According to GGA-PBEsol, LiCaF3 (Pm-3m) has a ΔHf of -3.38 eV atom⁻¹.